Calculated properties

* low-cristobalite SiO2(101) (single-silanol coverage: 4.9 nm⁻²), band of the O-H stretch of OH bonded to Si (one mode per cell) at the reacting site before the step O-SiMe3* + HfCl4 → O-HfCl3* + SiMe3Cl (earlier: SiMe3(NMe2) binds at O-H and loses NMe2 as HNMe2), A_cell = 1.6 nm²: GGA-PBEsol (remark: not checked against measurements; rough, from few k-points) IIR per cell (in-plane, x + y) 250 km/mol